Computed values

Compound; Symmetry; System; Functional; Remark; Result
WGeSi; #107; -; SevenNet-l3i5 (machine-learned potential); -; volume per atom 14.5 Å³/atom
TiGe3N4O2; #1; -; MACE-MPA-0 (machine-learned potential); -; bulk modulus 48 GPa
Heusler Co2MnGa; Fm-3m; (110) surface, 4.0 Å film; PBEsol; -; surface energy per unit area 2.41 J m⁻²
Si2CGe; #31; (1 0 0)-oriented surface, 8.5 Å film; r2SCAN; doubtful: it includes the strain energy of another functional's geometry; surface energy per unit area 1.19 J m⁻²
β-titanium(III) chloride; #193; Zr_Ti, 1 in 6; rev-vdW-DF2; doubtful; "mean density of states in a window of roughly ±0.4 eV centred on EF 0.478 states/eV per atom; DOS spin polarization near EF 26.64 %"
GeSb2Se2Te2; #160; 2D form, 2 layers; rev-vdW-DF2; doubtful; E_vac − E_CBM 4.88 eV
HfTa2Ge2Si4; C222; (001) surface, 20.1 Å film; optB86b-vdW; -; WF 4.43 eV
MgCdZn6O8 (magnesium cadmium zinc oxide); #8; -; LDA; -; hole conductivity effective mass (directional harmonic mean) 0.431 m₀
TaNbO5 (tantalum niobium oxide); #6; Nb_Ta⁰, 28-atom cell; HSE06; -; "calculated largest gap near EF 3.232 eV; calculated occupied-unoccupied gap 3.232 eV"
WMoSSe3; #31; 2D form, 2 layers; HSE06@PBE; -; calculated bandgap energy 1.61 eV
Rb2NiO2 (rubidium nickel oxide); #139; -; PBE; -; bulk modulus 24 GPa
LiAsSe2; #12; V_Se⁰ (6-fold site), 32-atom cell, from the pure elements; PBEsol; -; formation energy 1.13 eV